DFT results

crystal, space group, system, method, result
magnesium vanadium oxide MgV2O5, Cmcm, -, r²SCAN+U, calculated Kane energy at the minimum direct band gap 0.00 eV; calculated absorption onset offset E_onset − Eg 0.17 eV; optical anisotropy Δn (589 nm) 0.245; RI at 589 nm 2.14
InGa3N4, Pmn21, -, r2SCAN, calculated Kane energy at the minimum direct band gap 3.22 eV
Th2S3-type titanium(III) oxide, -, -, r2SCAN, calculated Kane energy at the minimum direct band gap 0.05 eV
Cs2Te2, Pbam, "gap: HSE06, wavelength: 589, thickness: 500", r2SCAN, calculated Kane energy at the minimum direct band gap 0.00 eV
Mg3HgS4, P-43m, -, r2SCAN, calculated Kane energy at the minimum direct band gap 8.13 eV
calcium indium antimonide Ca5In2Sb6, Pbam, -, r2SCAN, calculated Kane energy at the minimum direct band gap 0.03 eV
Cu3Ga3SiSe8, P-4, -, r2SCAN, calculated Kane energy at the minimum direct band gap 6.33 eV
calcium hafnium oxide Ca2Hf3O8, C2/m, "gap: HSE06, wavelength: 589, thickness: 500", r2SCAN, calculated Kane energy at the minimum direct band gap 0.03 eV